Computed values

[r2SCAN] cubic BIr4Mg8 (Fd-3m): B_0 = 96 GPa
[r2SCAN] Ti6SiAs2 (P-62m): average Bader charge of Ti = 1.05 e, average Bader charge of Si = -2.40 e, average Bader charge of As = -1.95 e
[r2SCAN+rVV10] rhombohedral CaCl8Na3Tl3 (R-3m): m_e* = 0.62 m₀
[r2SCAN] orthorhombic CuGe2Y3 (Pnma): product of resistivity and electron mean free path along the least favourable axis = 86.6 ×10⁻¹⁶ Ω m²
[r2SCAN] Sc2MnGa5 (I4/mmm): plasma frequency = 3.79 eV, root mean square (RMS) electron velocity on the Fermi surface = 4.91 ×10⁵ m/s, ρ·λ = 18.1 ×10⁻¹⁶ Ω m², plasma frequency along the direction where it is lowest = 3.75 eV, max. plasma freq. = 3.82 eV, best-axis ρλ = 17.7 ×10⁻¹⁶ Ω m²
[r2SCAN+rVV10] ZnCN3H6I3 (P1): m_e* = 0.37 m₀
[r2SCAN+rVV10] trigonal Br6GeKNp (P-31c): energy above the ground-state hull = 55 meV atom⁻¹, energy of cohesion = 3.55 eV/atom, crystallographic density D_x = 4.31 g/cc, formation energy with SOC = -1.430 eV/atom
[r2SCAN] monoclinic Li3NpSe6Y2 (C2/m): average Bader charge of Li = 0.91 e, average Bader charge of Y = 1.96 e, average Bader charge of Np = 1.79 e, average Bader charge of Se = -1.41 e